Calculated properties

r2SCAN+U predicts that tetragonal ZnNi3O4 (I4/mmm) has a largest atomic moment of 1.66 μB, a magnetisation of 0.00 T and a lead of parallel spins over the best other order of -99 meV per magnetic atom.

r2SCAN+DMFT at 600 K, paramagnetic gives orthorhombic CuNiO3 (Cmmm) (double counting: following, bands: r2scan, kelvin: 600) a paramagnet's gap by DMFT of 0.0 eV, a paramagnet's largest lasting local moment along one axis by DMFT of 0.79 μB and a largest instantaneous local moment along one axis by DMFT of 1.21 μB.

DFT-r2SCAN predicts that Li3NbO4 (C2/m) has a bulk modulus of 80 GPa.

DFT-r2SCAN predicts that tetragonal Cr7Ge (P4/mmm) has a density of 6.92 g/cm³, an energy above competing phases of 69 meV/atom, a cohesive energy of 3.47 eV/atom and a states at Fermi level of 0.48 per eV per atom.